DFT results

Cu2GaAl2 (P3m1), at 4 GPa | DFT (PBEsol) | change in volume -3.393 %
Co$_3$Au$_3$Sn$_2$ (R3m), at 2 GPa | DFT-LDA | change in volume -1.520 %
Ba$_2$SrZr$_2$SnO$_9$ (P3m1), at 4 GPa | DFT (PBE) | change in volume -2.543 %
ZrSi$_3$O$_8$ (R3m), at 1 GPa | DFT (PBE) | change in volume -0.849 %
YbPd2Pb2 (I4/mmm), at 4.5 GPa | DFT (PBEsol) | change in volume -5.367 %
AlGa3Sb4 (P3m1), at 2 GPa | DFT (PBE) | change in volume -4.064 %
HfW2Mo3N6 (P-3m1), at 2 GPa | DFT (PBEsol) | change in volume -0.547 %
Sr$_2$HfZrO$_6$ (P4/mmm), at 8 GPa | DFT (PBEsol) | change in volume -4.190 %
PbSc2TiO6 (R32), at 6 GPa | r2SCAN meta-GGA | change in volume -4.394 %
TaCrAlC (P$\bar{3}$m1), at 15 GPa | r2SCAN meta-GGA | change in volume -6.188 %
GdYN$_2$ (P$\bar{6}$m2), at 5 GPa | DFT (PBEsol) | change in volume -3.415 %
SnZnTe$_2$ (R$\bar{3}$m), at 4 GPa | DFT (PBEsol) | change in volume -6.166 %
CrFeHgZn (P4mm), at 4 GPa | DFT (PBEsol) (remark: not the ground state) | change in volume -3.076 %
PbSnO$_2$Se (I4mm), at 9 GPa | DFT (PBEsol) | change in volume -9.826 %
ZrTa$_3$Nb$_4$N$_8$ (P3m1), at 6 GPa | r2SCAN meta-GGA | change in volume -1.732 %
TiMo$_4$Cr$_3$N$_8$ (P3m1), at 2 GPa | r2SCAN meta-GGA | change in volume -0.561 %
Hf$_2$CSi (R$\bar{3}$m), at 4 GPa | DFT (PBE) | change in volume -2.353 %
LiAgSn2 (P-3m1), at 1 GPa | DFT (PBE) | change in volume -3.340 %
ReSSe (P6$_3$mc), at 3 GPa | PBE+D3(BJ) | change in volume -4.665 %
Al$_2$BN$_3$ (P3m1), at 2 GPa | r2SCAN meta-GGA | change in volume -0.822 %
In$_2$GaAlS$_6$ (P$\bar{6}$m2), at 1 GPa | DFT (PBEsol) | change in volume -1.141 %
AlBN2 (P-6m2), at 6 GPa | rVV10 | change in volume -12.84 %
CuGaO$_2$ (I4mm), at 12 GPa | r2SCAN+D3(BJ) | change in volume -14.36 %
Pb$_2$ZrTiO$_6$ (P4/mmm), at 5 GPa | DFT (PBEsol) | change in volume -2.599 %
L11 NiCu, at 2 GPa | DFT (PBEsol) | change in volume -1.103 %
In$_3$Al$_3$N$_4$P$_2$ (P3m1), at 6 GPa | r2SCAN meta-GGA | change in volume -4.431 %
Cd$_2$SbBr (P3m1), at 4 GPa | PBE+D3(BJ) | change in volume -9.319 %
Ag$_2$I$_3$ (R$\bar{3}$c), at 2 GPa | DFT (PBE) | change in volume -5.759 %
NaAuRe$_2$O$_8$ (I$\bar{4}$), at 6 GPa | DFT (PBEsol) | change in volume -10.24 %
AlB2-type TiB$_2$ (P6/mmm), at 16 GPa | DFT (PBEsol) | change in volume -5.325 %
La$_3$Ag (P6$_3$/mmc), at 2 GPa | DFT (PBEsol) | change in volume -4.172 %
PbGeCSi (R3m), at 4 GPa | DFT (PBEsol) | change in volume -3.988 %